First-principles data

Task: estimate the r2SCAN result for orthorhombic ordered Sc₀.₇₅Ga₀.₂₅N (space group Cmmm, No. 65).
Answer: formation energy -1.63 eV/atom

Task: estimate the r²SCAN+rVV10 result for monoclinic PO₂ (space group Cm, No. 8).
Answer: formation energy -1.98 eV/atom